Simulation summary

r2SCAN+D3(BJ) run on IrTeBr (Pmmn, orthorhombic) finished: crystallographic density Dx = 8.723 g/cm3, mean nearest-neighbour (NN) spacing = 2.588 Å, a = 3.846 Å, lattice constant b = 5.221 Å, c = 7.578 Å, average Te-site bond length (4 nearest neighbors) = 2.628 Å
DFT (r2SCAN) run on Ti₉Mn₃CN₂ (P3̄m1, trigonal) finished: crystallographic density Dx = 4.963 g/cm3, mean nearest-neighbour (NN) spacing = 2.236 Å, a = 5.853 Å, c = 7.168 Å, average Mn-site bond length (12 nearest neighbors) = 2.927 Å
DFT (r2SCAN) run on Ta₃AgAu₂Zn₆ (Cmmm, orthorhombic) finished: crystallographic density Dx = 12.69 g/cm3, mean nearest-neighbour (NN) spacing = 2.759 Å, a = 4.063 Å, lattice constant b = 12.12 Å, c = 7.634 Å, average Ag-site bond length (12 nearest neighbors) = 2.785 Å
DFT (r2SCAN) run on CrMoC₂ (P6̄m2, hexagonal) finished: crystallographic density Dx = 7.652 g/cm3, mean nearest-neighbour (NN) spacing = 2.090 Å, a = 2.824 Å, c = 5.404 Å, average Cr-site bond length (6 nearest neighbors) = 2.061 Å